Crystal  Symmetry  System  Method  V/N [Å³/atom]
trigonal ordered CdS0.5Se0.5  P3m1, #156  +1.5% biaxial strain parallel to (11-20)  PBE  28.6
rhombohedral Al2GaO6Sc  R3, #146  -  SevenNet-l3i5 (machine-learned potential)  9.8